Crystal	Case	Functional	Remark	¹⁹F isotropic hyperfine interaction A_iso [MHz]	Anisotropic ¹⁹F hyperfine constant b (A∥ = a + 2b) [MHz]
m-ZrO2	pair made of niobium at the zirconium position and a fluorine interstitial (Nb_Zr–F_i), charge -2, spin 1, about C1 symmetry, nucleus: F with 3 Zr at 2.20 to 2.40 Å and 5 O at 2.30 to 2.53 Å, part of the defect, 3.28 Å from the atom with the most spin	HSE06 hybrid DFT	in a test radical the isotropic part was over 25% off the all-electron value	1.65	2.71
zircon-type HfSiO4	pair made of aluminum at the silicon position and fluorine at the oxygen position (Al_Si–F_O), charge +1, spin 1/2, about C1 symmetry, nucleus: F with 1 Al at 1.73 Å and 2 Hf at 2.19 to 2.48 Å, part of the defect, 2.78 Å from the atom with the most spin	HSE06 hybrid DFT	in a test radical the isotropic part was over 25% off the all-electron value	-1.75	8.20